First-principles data

crystal; system; functional; remark; energetically favored charge state with EF at the VBM of germanium [e]; thermodynamically stable charge state for EF at the Ge CBM [e]
H interstitial close to the Ge(001)/GeO2 interface; within amorphous GeO2, 5.0 Å off interface 1, attached to 1 O in charge state q = +1, to 1 O in charge state q = -1; r2SCAN; "one site in one model; shallow levels aren't counted; includes a wider rearrangement of the stack; the H stays a proton, with its electrons on the stack's own atoms; its depth differs with its charge"; 1; -1
a Ge vacancy near the interface of HfO2 on Ge(001); 4.7 Å into the Ge from interface 1, the upper (001) face of Ge against HfO2, at a site bonded to 4 Ge; HISS; "one site in one model; shallow levels aren't counted"; 1; -2